Calculated properties

Q: What does r²SCAN give for CsTiO₆Br in P312, trigonal?
A: The volume is 16.5 A^3/atom.

Q: What does PET-OMAD-S (machine-learned potential) give for TiIrPdCu in F4̄3m, cubic (remark: without LO-TO splitting)?
A: The maximum zone-center phonon frequency (no LO-TO splitting) is 235 cm⁻¹.

Task: estimate the HSE06 result for ZrTa2C in Cmmm (remark: doubtful: it includes the strain energy of another functional's geometry).
Answer: E_f -0.53 eV/atom

Task: estimate the MS-B86bl result for magnesiocoulsonite (MgV₂O₄) (+0.8% uniaxial strain along [001]) (remark: not the ground state).
Answer: net magnetic moment μ 0.57 μ_B/atom

Q: What does RPA@r2SCAN give for AlPSiS in P3m1, trigonal?
A: The E_f is -0.69 eV/atom.

Q: What does r²SCAN give for RbAgS in P63/mmc?
A: The E_f is -0.79 eV/atom.

Q: What does CHGNet 0.3.0 (machine-learned potential) give for Sr₂CuZnO₄ in P4/mmm, tetragonal (+1% biaxial strain in the (001) plane)?
A: The volume is 16.3 A^3/atom.

Task: estimate the rev-vdW-DF2 result for 3R-tungsten disulfide in R3m, rhombohedral (+3.6% uniaxial strain along [11-20], other dimensions held).
Answer: ΔE vs. the undeformed cell 15.34 meV/atom and σ_uniaxial (tensile > 0) 7.619 GPa

Task: estimate the PET-OMat-S (machine-learned potential) result for Ti₅Cu₃ in P4̄m2, tetragonal.
Answer: G_H 58.46 GPa, E_VRH 150.8 GPa, C11 217.1 GPa, C12 70.50 GPa, C13 64.87 GPa and C33 241.1 GPa

Q: What does WC give for MgHfIrAl in F4̄3m, cubic?
A: The calculated band gap is 1.00 eV.

Task: estimate the r²SCAN result for Sr₃AgPd₂Zn₃Ga₃ in Cm, monoclinic.
Answer: mass per unit volume 5.917 g/cm³, average nearest-neighbor distance 2.719 Å, a 7.657 Å, length of lattice vector b 13.24 Å, c-axis lattice parameter 6.039 Å and β angle of the conventional unit cell 115.0 degrees

Q: What does r²SCAN give for Ga₅P₂As₂Sb in R3m, rhombohedral (+1% biaxial strain in the (10-10) plane)?
A: The lattice strain Δd/d_0 of the (101̄0) planes is -0.539 %.